ZrCp(NMe2)3 adsorbed on Ru(0001), with a full layer of H in fcc hollows (coverage 0.99 per nm², reacted: ZrC11H24N3 (with H from the surface, unbound)) was studied in vdW-DF2 (remark: not checked against measurements; other products may be lower), where its adsorption energy of the reacted state relative to the gas-phase molecule (negative if exothermic) equals -1.17 eV.
Within RPBE-D3//r2SCAN+rVV10, hexafluorobutadiene adsorbed on Si(100)-(2×1), with one NH2 and one H on each dimer, and every NH2 on the same side of the row (coverage 0.85 per nm², reacted: C4H4N2F6 (with H4N2 from the surface, on Si)) (remark: not checked against measurements; other products may be lower) is found to have an adsorption energy of the reacted state relative to the gas-phase molecule (negative if exothermic) of -0.65 eV.
Mo(NtBu)2(NMe2)2 adsorbed on bare W(110) (coverage 0.67 per nm², reacted: split into MoC10H24N3 (on W) and C2H6N (on W), 1 Mo-N bond opened) was studied in vdW-DF2 (remark: the same calculation in r2SCAN+rVV10 missed its lab check; other products may be lower), where its adsorption energy of the reacted state relative to the gas-phase molecule (negative if exothermic) equals -3.12 eV.
HF on hydroxyl-covered α-Al2O3 (1-102) with μ1-OH and bridging OH densities of 4.1 and 4.1 nm⁻², respectively (coverage 0.82 per nm², reacted: split into F (on Al) and H (on O), 1 F-H bond opened) was studied in RPBE-D3//r2SCAN+rVV10 (remark: not checked against measurements), where its adsorption energy of the reacted state relative to the gas-phase molecule (negative if exothermic) equals -2.21 eV.
Within rev-vdW-DF2//r2SCAN+rVV10, Zr(NEtMe)4 adsorbed on amorphous SiO2 with 4.1 OH per nm² (coverage 0.69 per nm², reacted: ZrC12H34N4 (with H2 from the surface, on O)) (remark: the same calculation in r2SCAN+rVV10 missed its lab check; one small patch, and a learned potential made the glass; the surface is metastable, as it has a lower form; other products may be lower) is found to have an adsorption energy of the reacted state relative to the gas-phase molecule (negative if exothermic) of -3.21 eV.
F2 on am-HfO2 with a surface OH concentration of 6.7×10¹⁴ cm⁻² (coverage 0.84 per nm², reacted: split into 2 × F (on Hf), 1 F-F bond opened) was studied in HSE06-D3//r2SCAN+rVV10 (remark: not checked against measurements; one small patch, and a learned potential made the glass), where its adsorption energy of the reacted state relative to the gas-phase molecule (negative if exothermic) equals -3.75 eV.
Within r2SCAN+rVV10, SiMe3(NHSiMe3) adsorbed on bare monoclinic ZrO2(-111) (coverage 0.75 per nm², reacted: split into SiC3H9 (on O) and SiC3H10N (on Zr), 1 Si-N bond opened) (remark: not checked against measurements; other products may be lower) is found to have an adsorption energy of the reacted state relative to the gas-phase molecule (negative if exothermic) of -2.11 eV.
Within HSE06-D3//r2SCAN+rVV10, AlMe2(OiPr) adsorbed on Si0.5Ge0.5(100), with OH on each dimer's Si and H on its Ge, on alternate sides of the row (coverage 0.82 per nm², reacted: AlC5H14O2 (with OH from the surface, on Si)) (remark: not checked against measurements; one random arrangement of the alloy; counts from the monomer, though the vapour can be largely dimers; other products may be lower) is found to have an adsorption energy of the reacted state relative to the gas-phase molecule (negative if exothermic) of -1.61 eV.
Within RPBE-D3//r2SCAN+rVV10, ZrCl4 adsorbed on bare β-Ga2O3(010) (coverage 0.73 per nm², reacted: split into ZrCl3 (on Ga and O) and Cl (on Ga), 1 Zr-Cl bond opened) (remark: not checked against measurements; the surface is metastable, as it has a lower form; other products may be lower) is found to have an adsorption energy of the reacted state relative to the gas-phase molecule (negative if exothermic) of -3.57 eV.
HI adsorbed on bare TiN(100) (coverage 0.86 per nm², reacted: split into I (on Ti) and H (on Ti), 1 I-H bond opened) was studied in rev-vdW-DF2 (remark: the same calculation in r2SCAN+rVV10 missed its lab check; other products may be lower), where its adsorption energy of the reacted state relative to the gas-phase molecule (negative if exothermic) equals -1.53 eV.
trisilylamine adsorbed on bare Pt(111) (coverage 0.94 per nm², reacted: split into Si3NH3 (on Pt) and 6 × H (on Pt), 6 Si-H bonds opened) was studied in vdW-DF2 (remark: the same calculation in r2SCAN+rVV10 missed its lab check), where its adsorption energy of the reacted state relative to the gas-phase molecule (negative if exothermic) equals -3.24 eV.
NbCl5 on clean anatase TiO2(101) (coverage 0.86 per nm², reacted: split into NbCl4 (on O and Ti) and Cl (on Ti), 1 Nb-Cl bond opened) was studied in rev-vdW-DF2//r2SCAN+rVV10 (remark: not checked against measurements; other products may be lower), where its adsorption energy of the reacted state relative to the gas-phase molecule (negative if exothermic) equals -1.99 eV.